| Formula | Symmetry | Theory | Bulk modulus B_0 [GPa] |
|---|---|---|---|
| tetragonal Bi1 Ga2 Rh4 Sb1 V4 | I-4, No. 82 | PET-MAD-S 1.6 (machine-learned potential) | 152 |
| trigonal Al2 In1 P2 Sb1 | P3m1, No. 156 | PBEsol | 62 |
| tetragonal Cs2 Mg1 Pb1 Se4 | I-42m, No. 121 | PET-OMAD-S (machine-learned potential) | 19 |
| tetragonal B1 Co1 La1 N1 | P4/nmm, No. 129 | HSE06 | 174 |
| hexagonal C1 Ge1 W2 | P6_3/mmc, No. 194 | PET-OMat-S (machine-learned potential) | 231 |
| monoclinic Cl6 Cs1 Fr2 I3 | C2/m, No. 12 | PET-MAD-S 1.6 (machine-learned potential) | 18 |
| hexagonal ordered NaCd0.5Zn0.5P | P-6m2, No. 187 | PET-OMat-S (machine-learned potential) | 34 |
| trigonal Mo1 V1 Zr1 | P3m1, No. 156 | PBEsol | 165 |
| monoclinic Be3 Cd1 Se2 Te2 | C2, No. 5 | SevenNet-0 (machine-learned potential) | 56 |
| rhombohedral ordered AlP0.5As0.25Sb0.25 | R3m, No. 160 | PET-OMat-S (machine-learned potential) | 66 |
| hexagonal Al1 Mg1 Zn1 | P-62m, No. 189 | PET-OMAD-S (machine-learned potential) | 61 |
| La3ScO | Pm-3m | HSE06 | 57 |
| orthorhombic C1 N2 Nb2 Ti2 | Imm2, No. 44 | SevenNet-0 (machine-learned potential) | 237 |
| orthorhombic Al1 Ca2 Zn1 | Cmcm, No. 63 | PET-OMAD-S (machine-learned potential) | 39 |
| Fe2Pd7 | Fmmm | PBEsol | 196 |
| trigonal Ge7 Pb1 | P3m1, No. 156 | PET-MAD-S 1.6 (machine-learned potential) | 54 |